InAs(110)–TaSi2 interface by r2SCAN with HSE06 band edges (remark: this method failed a lab check: a barrier's change between two contacts on one III–V crystal; this method failed a lab check: a barrier's change between two nitrides or other such compounds on Si or Ge) → n-type SBH -0.268 eV, p-type SBH 0.517 eV
YScO3(100) [Pnma]/Ga2AsP(112) [P-4m2] [zincblende (110)] heterojunction by r2SCAN+rVV10 with HSE06 band edges → ΔE_v (YScO3 relative to Ga2AsP) -3.04 eV, ΔE_c (YScO3 relative to Ga2AsP) 1.50 eV
NaBr(100) [Fm-3m]/BaS3(001) [P-42_1m] heterojunction, lattice match 2 by r2SCAN+rVV10 with HSE06 band edges → ΔE_v (NaBr relative to BaS3) -0.580 eV, ΔE_c (NaBr relative to BaS3) 2.31 eV
ScTi2C3 (space group I4/mmm) by r2SCAN meta-GGA → magnetization M 0.00 Bohr magnetons per atom
Si2Y2O7 gate dielectric on 4H-SiC by r2SCAN with hybrid band edges (remark: a learned potential made the glass; this method failed a lab check: barrier for electrons) → conduction band offset (Si2Y2O7 relative to 4H-SiC) 1.43 eV
LiF(100) [Fm-3m]/CsF(100) [Fm-3m] heterojunction by r2SCAN+rVV10 with HSE06 band edges → ΔE_v (LiF relative to CsF) -1.72 eV, ΔE_c (LiF relative to CsF) 2.78 eV
ZnS(100) [F-43m]/ZnGeN2(010) [Pna2_1] interface by r2SCAN+rVV10 → interfacial work of separation 1.71 J m-2, shortest distance across the interface 1.89 Å, interface dipole Δ -0.847 eV
Pd(111) bonded to corundum-structured Al2O3(01−12) by r2SCAN+rVV10 with HSE06 band edges → n-type SBH 4.61 eV
SiGe(110) [F-43m]/Ba2NF(10-14) [R-3m] interface by r2SCAN+rVV10 → interfacial work of separation 1.32 J m-2, shortest distance across the interface 1.70 Å, interface dipole Δ 2.84 eV
LiBr(100) [Fm-3m]/Cu3NbS4(100) [P-43m] interface by r2SCAN+rVV10 → shortest distance across the interface 2.45 Å
Y3Si5 on ZnS(110) by r2SCAN with HSE06 band edges (remark: this method failed a lab check: a barrier's change between two contacts on one III–V crystal; this method failed a lab check: a barrier's change between two nitrides or other such compounds on Si or Ge) → n-type SBH 1.15 eV, p-type SBH 2.21 eV
P41212 SiO2(101) on Pnma LaBO3(100), fit 2 by r2SCAN+rVV10 with HSE06 band edges → ΔE_v (SiO2 relative to LaBO3) -1.31 eV, ΔE_c (SiO2 relative to LaBO3) -0.486 eV